Calculated properties

formula  symmetry  measured  theory  remark  result
monoclinic PuNpLi2S4  P2/m, no. 10  -  r²SCAN  -  total magnetic moment per atom 1.12 μB per atom
alpha-SnS  Pnma  formation enthalpy -24 kcal/mol (herzenbergite)  r2SCAN+rVV10  -  ΔE_f -0.51 eV atom⁻¹
monoclinic SnBi2Cs2S6  C2/m, no. 12  -  r2SCAN+rVV10  -  energy above the convex hull 19 meV per atom; E_coh 3.43 eV atom⁻¹; volumetric mass density 4.88 g/cc; DFT+SOC formation energy -0.764 eV atom⁻¹
tetragonal SnCd2SiP4  I-4, no. 82  -  r2SCAN shifted to the HSE06 gap  -  ordinary-ray index of refraction at a wavelength of 589 nm 3.65; n (E ∥ c, λ = 589 nm) 3.68
hexagonal Bi2Zr6Sb  P-62m, no. 189  -  r²SCAN  -  optical reflectivity R at 450 nm 37 %; optical reflectivity R at 550 nm 53 %; optical reflectivity R at 633 nm 59 %; optical reflectivity R at 650 nm 61 %
orthorhombic Co2Mg9Y6  Pnnm, no. 58  -  r²SCAN  -  Y 4d PDOS at E_F (states/eV/Y atom) 1.15; Co 3d PDOS at E_F (states/eV/Co atom) 0.53
orthorhombic CuPd8Ge2  Immm, no. 71  -  r²SCAN  -  Ge 4p orbital occupancy per atom 2.6; germanium 4p band centre (filled states only, Fermi level at zero) -4.34 eV
orthorhombic holmium chromite  Pnma, no. 62  -  r2SCAN+U shifted to the HSE06 gap  4f levels left out  optical absorption edge at 1 μm⁻¹ (direct transitions only) 4.67 eV; computed excess of the optical onset over the energy gap 0.24 eV; optical absorption edge at 10 μm⁻¹ (direct transitions only) 5.28 eV; direct-transition absorption coefficient α(589 nm) 0.00 per μm; ideal solar cell efficiency for a 0.5 μm thick absorber with direct absorption only 0.0 %
NbBe3  R-3m  -  r²SCAN  -  V/N 10.5 A^3/atom
tetragonal V5Si2P  I4/mcm, no. 140  -  r²SCAN  -  ρλ along the worst axis 11.5 ×10⁻¹⁶ Ω m²
triclinic C10H10S8  P-1, no. 2  -  r2SCAN+rVV10  -  density-of-states mass of conduction electrons 6.5 m_e; CB effective density of states at room temperature 4.1e+20 cm⁻³; energy difference between the first and second conduction bands 0.00 eV; hole mass 7.1 m_e; m_dh* 7.7 m_e; hole effective density of states (Nv) at room temperature 5.3e+20 cm⁻³
orthorhombic SiPI  Pca21, no. 29  -  r2SCAN+rVV10  -  electron effective mass m* 0.75 m_e
trigonal Ni2ScLaAs2  P-3m1, no. 164  -  r²SCAN  -  ΔE_f -1.11 eV atom⁻¹
FeCo3  P2/m  -  r²SCAN  -  minimum Co–Co interatomic distance 2.42 Å; closest Fe–Co contact distance 2.42 Å
SrYAlSe4  P21/m  -  r2SCAN+rVV10  -  volumetric mass density 4.68 g/cc
Y5PdSe4  C2/m  -  r²SCAN  -  modulus of rigidity (G) 40.5 GPa; E 103 GPa; negative ratio of transverse to axial strain 0.27; volumetric mass density 5.94 g/cc; K 73.8 GPa; universal elastic anisotropy (A_U) 0.83
orthorhombic NiTa3C  Cmcm, no. 63  -  r²SCAN  -  unscreened Drude plasma frequency ħω_p 3.53 eV; lowest unscreened intraband plasma energy over electric-field directions 2.65 eV; first (lowest) plasmon energy 20.77 eV; absorptance averaged over the solar spectrum in the opaque limit 44 %; VLT (10 nm film) 24 %; hyperbolic spectral bandwidth Δ(ħω) 0.00 eV
monoclinic V2TiS4  C2/m, no. 12  -  r²SCAN  -  computed bandgap 0.00 eV
monoclinic Zn4Ag2Y3  C2/m, no. 12  -  r²SCAN  metallic, and in good metals electrons carry most of the heat  B/G 2.40; speed of longitudinal sound waves 4.14 km s⁻¹; shear wave velocity 2.14 km s⁻¹; average acoustic velocity 2.40 km s⁻¹; T_Debye 260 K; minimum phonon thermal conductivity 0.62 W/(m·K)
monoclinic Co6FeSi3  P21/m, no. 11  -  r²SCAN  -  C46 36.8 GPa
monoclinic In2NiSr8  C2/m, no. 12  -  r²SCAN  -  closest Sr–Ni contact distance 2.98 Å; closest Sr–In contact distance 3.38 Å
monoclinic AmCuBr6  C2/m, no. 12  -  r2SCAN+U+rVV10  -  abs(m_spin) on Cu (SOC) 0.47 μB; abs(m_spin) on Am (SOC) 5.19 μB; abs(m_spin) on Br (SOC) 0.14 μB; total spin magnetic moment with spin-orbit coupling 3.91 μB per formula unit
orthorhombic InMnLaSe3  Pnma, no. 62  -  r2SCAN+rVV10  -  ΔE_f -1.34 eV atom⁻¹
monoclinic ScAgBaSe3  P21/m, no. 11  -  r2SCAN+rVV10  -  band gap pressure coefficient -21.5 meV/GPa; computed hydrostatic deformation potential of the gap (dE_g/dlnV) 1.03 eV; computed a_V (lowest direct gap) 0.50 eV; K 48.1 GPa